Calculated properties

Within r2SCAN-D4//PBE0-D3(BJ), the gas-phase reaction SnMe3Cl → SnMe3 + Cl is found to have a bond dissociation enthalpy at 298 K of 411.3 kJ mol⁻¹. Within ωB97M-V//PBE0-D3(BJ), the gas-phase reaction Ga(SiMe3)Cl2 → GaCl2 + SiMe3 (remark: not checked against measurements) is found to have a bond dissociation enthalpy at 298 K of 308.0 kJ mol⁻¹, a ΔGr at 298 K and 1 bar of 261 kJ mol⁻¹, a ΔGr at 500 K and 1 bar of 227 kJ mol⁻¹ and a ΔGr at 700 K and 1 bar of 193 kJ mol⁻¹. Within r2SCAN-D4//PBE0-D3(BJ), the gas-phase reaction AgCl(NH3) → AgCl + NH3 (remark: not checked against measurements) is found to have a bond dissociation enthalpy at 298 K of 133.9 kJ mol⁻¹. Within ωB97M-V//PBE0-D3(BJ), the gas-phase reaction YCp2(OH) → YCp2 + OH (remark: not checked against measurements) is found to have a bond dissociation enthalpy at 298 K of 535.4 kJ mol⁻¹, a ΔGr at 298 K and 1 bar of 494 kJ mol⁻¹, a ΔGr at 500 K and 1 bar of 466 kJ mol⁻¹ and a ΔGr at 700 K and 1 bar of 438 kJ mol⁻¹. Within ωB97M(2)//PBE0-D3(BJ), the gas-phase reaction Si(NMe2)2(OiPr)2 → Si(NMe2)(OiPr)2 + NMe2 (remark: not checked against measurements) is found to have a bond dissociation enthalpy at 298 K of 435.9 kJ mol⁻¹. Within r2SCAN-D4//PBE0-D3(BJ), the gas-phase reaction Pt(MeCp)2 → Pt(MeCp) + MeCp (remark: not checked against measurements) is found to have a bond dissociation enthalpy at 298 K of 303.4 kJ mol⁻¹. the gas-phase reaction Ir(iPr-amd)(C2H4)2 → Ir(C2H4)2 + iPr-amd (iPr-amd: N,N'-diisopropylacetamidinato) was studied in CCSD(T)//PBE0-D3(BJ) (remark: not checked against measurements), where its bond dissociation enthalpy at 298 K equals 354.0 kJ mol⁻¹. the gas-phase reaction Ir(allyl)(chd) → Ir(allyl) + chd (chd: 1,3-cyclohexadiene) was studied in ωB97M(2)//PBE0-D3(BJ) (remark: not checked against measurements), where its bond dissociation enthalpy at 298 K equals 344.3 kJ mol⁻¹. the gas-phase reaction Sn(NMe2)2(OiPr)2 → Sn(NMe2)2(OiPr) + OiPr was studied in r2SCAN-D4//PBE0-D3(BJ) (remark: not checked against measurements), where its bond dissociation enthalpy at 298 K equals 271.8 kJ mol⁻¹. the gas-phase reaction AlCl2(acac) → AlCl(acac) + Cl (acac: acetylacetonato) was studied in CCSD(T)//PBE0-D3(BJ) (remark: not checked against measurements), where its bond dissociation enthalpy at 298 K equals 522.0 kJ mol⁻¹. the gas-phase reaction MgBr → Mg + Br was studied in r2SCAN-D4//PBE0-D3(BJ) (remark: not checked against measurements), where its bond dissociation enthalpy at 298 K equals 288.7 kJ mol⁻¹. the gas-phase reaction ScCp2(OMe) → ScCp2 + OMe was studied in r2SCAN-D4//PBE0-D3(BJ) (remark: not checked against measurements), where its bond dissociation enthalpy at 298 K equals 424.4 kJ mol⁻¹.